When SiH3(NiPr2) on Ir(111) bearing a (2×2) quarter layer of O at fcc sites (adsorbed as the whole molecule, 0.98 per square nanometre) is calculated with r²SCAN+rVV10 (remark: at best metastable, as a reacted form is lower in r2SCAN+rVV10), the shortest H_ads–Ir_surf bond distance is 2.17 Å, the largest Δr(C–H) upon adsorption is 0.028 Å, the largest Δr(Si–H) upon adsorption is -0.012 Å and the largest Δr(Si–N) upon adsorption is 0.010 Å.